DFT results

r²SCAN's bands fitted to HSE06's (with spin-orbit coupling) predicts that KCuSe (P63/mmc) has an E_g of the adopted band structure in HSE06 with spin-orbit interaction of 1.40 eV.